Computed values

Within PBEsol (partly with r²SCAN force constants) + T-matrix and Boltzmann transport, Gd(C) in C (space group #227) (-1 charge state, 1 × 10²⁰ defects per cm³, at 300 K within the relaxation time approximation, excluding scattering by free carriers) (remark: the same calculation in r2SCAN missed its lab check on dopants that give free carriers; from a small supercell, whose images affect the defect strongly) is found to have a frequency at which the cumulative κL reaches 50% of its total of 13 THz and a phonon mean free path Λ corresponding to a normalized cumulative thermal conductivity of 50% of 100 nm.
Within transition-state theory on r²SCAN+rVV10 with PBEsol's prefactor, Pd/Pt(110) (single adatom) (remark: this method missed its lab check on barriers; the slab's magnetism may be an artefact) is found to have a site-to-site jump frequency per path along the easiest direction at 25 °C of 0.74 s⁻¹, a site-to-site jump frequency per path along the easiest direction at 100 °C of 240 s⁻¹, a site-to-site jump frequency per path along the easiest direction at 250 °C of 180000 s⁻¹ and a site-to-site jump frequency per path along the easiest direction at 400 °C of 7e+06 s⁻¹.
Cu(i) in In4AsP3 (space group #215) (ordered compound, μi set to the pure elements) was studied in rev-vdW-DF2 with HSE06 band edges (remark: a lower state may be missing; not checked against measurements), where its formation energy with the Fermi level at midgap equals 0.97 eV and its stable charge state q at midgap EF equals 1 e.
A Ga atom (bonded to 4 O; 3.62 Å from the defect) at interstitial H (charge -1; as a hydroxyl; nearest metals Ga at 2.4 Å, In at 2.8 Å, In at 2.8 Å, Ga at 2.9 Å and Zn at 2.9 Å) in InGaZnO4 in a low-density amorphous state at 5.53 g/cm³ was studied in DFT (r2SCAN) (remark: such values missed their lab check; a learned potential made the glass; it may ionize in a larger cell; metals trap two of the electrons, and in HSE06 such forms are almost never as stable as charge +1; includes a lasting rearrangement of the glass; the sign means little, as η is near 1), where its ⁷¹Ga quadrupolar coupling constant C_Q equals 14.9 MHz and its electric field gradient asymmetry parameter equals 0.96.
CF3 adsorbed on H-terminated Si(100)-(2×1) with one H per dimer atom (molecularly adsorbed at 0.85 per nm²) was studied in r²SCAN+rVV10 (remark: at best metastable, as a reacted form is lower in r2SCAN+rVV10; a bond of the surface opens; some Bader basins are ill defined), where its Bader charge on the adsorbate (net, positive for electron loss) equals -0.79 e.
The F(i)-Vac(Ge) complex in Ge (spin state with total moment 0 μB for defect charge +1 and 1 μB for defect charge 0) was studied in DD-r²SCAN (remark: such values missed their lab check), where its Franck–Condon relaxation energy in charge state +1 after a vertical transition from charge state 0 equals 0.11 eV, its Huang–Rhys factor for lattice relaxation after the charge-state change 0 → +1, evaluated in charge state +1 equals 11, its ħΩ (charge +1, +1/0 configuration coordinate) equals 10 meV, its Franck–Condon relaxation energy in charge state 0 after a vertical transition from charge state +1 equals 0.13 eV, its Huang–Rhys factor for lattice relaxation after the charge-state change +1 → 0, evaluated in charge state 0 equals 13 and its ħΩ (charge 0, +1/0 configuration coordinate) equals 10 meV.
Within transition-state theory on HSE06-D3(BJ)//r²SCAN+rVV10 with a ωB97M-V cluster correction, the etch step (*Ge)2(*GeH)Si(OH) + H2O(g) + H2O(g) → (*Ge)2Si(OH)2 + *GeH2 + H2O(g) (H2O breaking the Si-Ge dimer bond, with a second H2O as the proton's relay) on (100) surface of Si0.5Ge0.5 in the 2×1 reconstruction with one H at each end of every dimer (at the Si atom initially bonded to one O (1.66 Å) and three Ge (2.39, 2.39, 2.46 Å), 2.46 Å bond cleaved, 1.22 nm² surface cell) (remark: r2SCAN+rVV10 missed its lab check on barriers; one random arrangement of the alloy) is found to have a log10 of the rate constant in s⁻¹ for passage from the adsorbed state through the TS at 25 °C of -4.8, a log10 of the rate constant in s⁻¹ for passage from the adsorbed state through the TS at 250 °C of 2.0 and a log10 of the rate constant in s⁻¹ for passage from the adsorbed state through the TS at 600 °C of 5.6.
The reaction Si-O + H2O → Si-OH + H-O of one molecule with one Si-O bond in ZrSiO4 in the amorphous state (local geometry of one site picked for a low-energy final state: 1.62 Å bond from the attacked Si (4 O ligands) to the leaving O (bound to 1 Si and 2 Zr, angles to the bond 90° and 171°)) was studied in transition-state theory on r²SCAN+rVV10 (remark: not checked against measurements; a learned potential made the glass; other bonds change too; may be several orders of magnitude too high; the search is unsure in glasses with a metal; includes the molecule's move from another atom, where it may react more easily; the attacked bond doesn't fully break; a higher saddle may lie on the way; no tunnelling or back reaction), where its lg k at 25 °C (rate constant k in s⁻¹, reactant molecule already beside the bond) equals -2.2.